WMoSTe3 (P3m1), As substituting for Te (site 1 of 3), 1 in 12 by rev-vdW-DF2 → lattice constant a 3.420 Å, lattice constant c 13.55 Å, mean distance from the doped site to its 3 nearest neighbours 2.541 Å, change in volume per atom -1.751 %
ordered NiGe0.5Si0.5 (#11) by LDA → energy of formation -0.50 eV/atom